First-principles data

## AuPd2InSn4 (space group P-3m1)
MACE-MPA-0 (machine-learned potential) results
bulk elastic modulus: 68 GPa

## CH₃N₃O₂Se (space group P1̄, #2)
r2SCAN+D3(BJ) results
ΔE_f: 0.06 eV per atom

## PdAuCu₃ (space group C2/c, #15), shear strain of +1.5% between the [010] and [100] directions
LDA results
calculated band gap E_g: 0.00 eV

## RbBr₃ (space group R3̄m, #166)
r2SCAN0 results
calculated band gap E_g: 4.24 eV